At the r2SCAN's bands fitted to HSE06's (with spin-orbit coupling) level, cubic Cu6TaNbTe8 in F-43m (temperature: 900, bands: hse06, doping: 19) shows a HSE06+SOC band gap of the bands used (negative for band overlap) of 1.55 eV.
At the r2SCAN's bands fitted to HSE06's (with spin-orbit coupling) level, monoclinic In3S2 in C2/m (temperature: 900, bands: hse06, doping: 19) shows a HSE06+SOC band gap of the bands used (negative for band overlap) of 1.02 eV.